Compound, System, Theory, Si-Al bond length (4 nearest Al atoms) [Å], Radial force constant k_r between Si and each of its 4 nearest Al neighbours [eV/Å²]
AlSb (aluminum antimonide), "Si incorporated on the Sb sublattice, charge state -1", PBEsol, 2.46, 6.0